Computed values

| crystal | symmetry | case | theory | remark | result |
|---|---|---|---|---|---|
| intermetallic Zr6PtPd | Pm-3, No. 200 | - | DFT (r2SCAN) | - | mean density of states in a window of roughly ±0.2 eV centred on EF 1.104 states/eV per atom |
| zinc silver antimonide ZnAgSb | P4/nmm, No. 129 | - | hybrid DFT (HSE06) | - | mean density of states in a window of roughly ±0.2 eV centred on EF 0.281 states/eV per atom |
| tantalum silicide Ta2Si | I4/mcm, No. 140 | -1.2% biaxial strain in the (110) plane | hybrid DFT (HSE06) | - | mean density of states in a window of roughly ±0.2 eV centred on EF 0.378 states/eV per atom; elastic strain energy 6.435 meV per atom; mean in-plane normal stress in the tension-positive convention -5.686 GPa |
| MoCuNi2 | I-4m2 | - | hybrid DFT (HSE06) | - | mean density of states in a window of roughly ±0.2 eV centred on EF 0.593 states/eV per atom; average vF 3.658 10⁵ m/s |
| As1 Ni1 S4 | C2/m, No. 12 | - | MS-PBEl | - | mean density of states in a window of roughly ±0.2 eV centred on EF 0.539 states/eV per atom |
| Fe4Al3 | I4/mmm | - | DFT (r2SCAN) | - | mean density of states in a window of roughly ±0.2 eV centred on EF 0.454 states/eV per atom; spin polarization near EF -22.16 %; maximum local spin moment 2.654 Bohr magnetons |
| calcium lanthanum palladium arsenide CaLaPd2As2 | P-3m1, No. 164 | - | optB88-vdW | doubtful: the average over energy may be far from the value at the Fermi level itself, and can even change the other way | mean density of states in a window of roughly ±0.2 eV centred on EF 0.345 states/eV per atom |
| titanium molybdenum silicide Ti3MoSi2 | P-3m1, No. 164 | on the lattice of Ti3MoAl2 | revTPSS | - | mean density of states in a window of roughly ±0.2 eV centred on EF 0.800 states/eV per atom |
| BaYSb | P4/nmm | on the lattice of BaCaSb | hybrid DFT (HSE06) | - | mean density of states in a window of roughly ±0.2 eV centred on EF 0.982 states/eV per atom |
| Ti4N2AsSb | P-6m2 | - | DFT (LDA) | - | mean density of states in a window of roughly ±0.2 eV centred on EF 0.492 states/eV per atom |
| intermetallic La2PdCu | Amm2, No. 38 | - | DFT-PBEsol | - | mean density of states in a window of roughly ±0.2 eV centred on EF 1.019 states/eV per atom; average vF 2.942 10⁵ m/s; isotropic shear modulus μ (Hill approximation) 13.62 GPa; Young's modulus (Voigt–Reuss–Hill average) 38.01 GPa; direction-averaged ωp 3.684 eV; orientation-averaged ρλ product 13.50 10⁻¹⁶ Ω m² |
| Ba1 Ge2 Pd1 Si1 | I4mm, No. 107 | +3% biaxial strain in the (100) plane, other dimensions held | DFT (r2SCAN) | - | mean density of states in a window of roughly ±0.2 eV centred on EF 0.400 states/eV per atom; elastic strain energy 19.33 meV per atom; mean in-plane normal stress in the tension-positive convention 4.492 GPa |
| In4NSb3 | R3m | - | DFT (r2SCAN) | - | mean density of states in a window of roughly ±0.2 eV centred on EF 0.154 states/eV per atom |
| intermetallic MgScCu4 | F-43m, No. 216 | -2% uniaxial strain along [111] | OFR2 | - | mean density of states in a window of roughly ±0.2 eV centred on EF 0.515 states/eV per atom; elastic strain energy 3.343 meV per atom; axial stress under uniaxial loading (tensile positive) -3.958 GPa |
| ScPtNiSn | F-43m | - | vdW-DF3-opt1 | - | mean density of states in a window of roughly ±0.2 eV centred on EF 0.583 states/eV per atom; average vF 4.615 10⁵ m/s |
| RbReCl6 | R-3 | on the lattice of CsReCl6 | r2SCAN+D3(BJ)-ATM | - | mean density of states in a window of roughly ±0.2 eV centred on EF 0.532 states/eV per atom; spin polarization near EF 100 %; maximum local spin moment 1.416 Bohr magnetons |
| intermetallic MoZn3 | P4/mmm, No. 123 | - | DFT (r2SCAN) | - | mean density of states in a window of roughly ±0.2 eV centred on EF 0.443 states/eV per atom; average vF 5.235 10⁵ m/s; direction-averaged ωp 6.004 eV; in-plane Drude plasma frequency 6.343 eV; Drude ħω_p (c-axis component) 5.259 eV; orientation-averaged ρλ product 9.240 10⁻¹⁶ Ω m² |
| lanthanum rhodium germanide LaRh2Ge2 | I4/mmm, No. 139 | - | DFT-PBEsol | - | mean density of states in a window of roughly ±0.2 eV centred on EF 0.538 states/eV per atom; direction-averaged ωp 3.984 eV; in-plane Drude plasma frequency 3.187 eV; Drude ħω_p (c-axis component) 5.226 eV; orientation-averaged ρλ product 15.71 10⁻¹⁶ Ω m²; basal-plane ρλ 21.64 10⁻¹⁶ Ω m² |
| VIr2Ni2 | C2/m | - | hybrid DFT (HSE06) | doubtful: the average over energy may be far from the value at the Fermi level itself, and can even change the other way | mean density of states in a window of roughly ±0.2 eV centred on EF 0.659 states/eV per atom |
| calcium copper arsenide CaCu2As2 | P-3m1, No. 164 | - | WC | - | mean density of states in a window of roughly ±0.2 eV centred on EF 0.582 states/eV per atom |
| intermetallic Pt5Li | P4/mmm, No. 123 | - | DFT (r2SCAN) | - | mean density of states in a window of roughly ±0.2 eV centred on EF 1.287 states/eV per atom |
| lead germanide PbGe | Imm2, No. 44 | - | TASK | - | mean density of states in a window of roughly ±0.2 eV centred on EF 0.118 states/eV per atom |
| intermetallic LuZnGa3 | I4mm, No. 107 | - | hybrid DFT (HSE06) | - | mean density of states in a window of roughly ±0.2 eV centred on EF 0.232 states/eV per atom |
| Al3 As1 N2 | P3m1, No. 156 | - | OFR2 | - | mean density of states in a window of roughly ±0.2 eV centred on EF 0.169 states/eV per atom |